Computed values

Q: What does SevenNet-0 (machine-learned potential) give for Al8In (space group I4/mmm, no. 139)?
A: The bulk modulus B is 61 GPa.

Q: What does r2SCAN meta-GGA give for ScHf2Pt2 (space group P4/mbm)?
A: The unit cell dimension a is 7.570 Å and the c-axis lattice parameter is 3.401 Å.

Task: estimate the r²SCAN+SOC result for Zr substituting for Hf in HfRu3C (space group Pm-3m) (1 in 8).
Answer: energy of substitution 0.1 eV

Task: estimate the r²SCAN+SOC result for the (101) face of InCa4Sb (space group P4/mmm, no. 123) (thickness t = 8.6 Å) (remark: doubtful: it includes the strain energy of another functional's geometry).
Answer: E_surf 0.5 J m⁻²